Simulation summary

DFT (r2SCAN) run on orthorhombic Nd2NiB10 in Pbam finished: average Bader charge of Nd = 1.79 e, average Bader charge of Ni = -0.01 e, average Bader charge of B = -0.36 e
DFT (r2SCAN) run on tetragonal Cu2NiSbS4 in I-42m finished: average Bader charge of Cu = 0.56 e, average Bader charge of Ni = 0.62 e, average Bader charge of Sb = 1.32 e, average Bader charge of S = -0.77 e
r²SCAN+rVV10 run on C12H14CoLiN10O2 in C2/c finished: average Bader charge of Li = 0.90 e, average Bader charge of Co = 1.01 e, average Bader charge of C = 0.77 e, average Bader charge of O = -1.30 e, average Bader charge of N = -1.43 e, average Bader charge of H = 0.41 e
DFT (r2SCAN) run on tetragonal Sr2AgIn4Ga3 in P-4m2 finished: average Bader charge of Sr = 1.40 e, average Bader charge of Ag = -0.54 e, average Bader charge of In = -0.20 e, average Bader charge of Ga = -0.49 e
r²SCAN+U+rVV10 run on Ca2CuO2Br2 in I4/mmm finished: average Bader charge of Ca = 1.57 e, average Bader charge of Cu = 1.08 e, average Bader charge of O = -1.33 e, average Bader charge of Br = -0.78 e
r²SCAN+rVV10 run on monoclinic TlGeAsO4 in P2_1/m finished: average Bader charge of Tl = 0.79 e, average Bader charge of Ge = 2.43 e, average Bader charge of As = 1.81 e, average Bader charge of O = -1.26 e
DFT (r2SCAN) run on cubic V6PtSn in Pm-3 finished: average Bader charge of V = 0.59 e, average Bader charge of Pt = -2.25 e, average Bader charge of Sn = -1.29 e
DFT (r2SCAN) run on orthorhombic Hf3Zn5 in Cmcm finished: average Bader charge of Hf = 1.43 e, average Bader charge of Zn = -0.86 e
DFT (r2SCAN) run on ScZr5P6 in C2/m finished: average Bader charge of Sc = 1.65 e, average Bader charge of Zr = 1.77 e, average Bader charge of P = -1.75 e
DFT (r2SCAN) run on K2TiOS2 in C2/c finished: average Bader charge of K = 0.83 e, average Bader charge of Ti = 1.96 e, average Bader charge of O = -1.14 e, average Bader charge of S = -1.24 e
DFT (r2SCAN) run on monoclinic V2O3(SeO3)2 in P2_1/c finished: average Bader charge of V = 2.31 e, average Bader charge of Se = 2.16 e, average Bader charge of O = -0.99 e
DFT (r2SCAN) run on Sr2Pt3Zn5 in Ibam finished: average Bader charge of Sr = 1.42 e, average Bader charge of Pt = -1.23 e, average Bader charge of Zn = 0.17 e